DFT results

1. In$_{16}$SnSe$_8$S$_{15}$ (Cm, #8): HSEsol net magnetization 0.00 Bohr magnetons per atom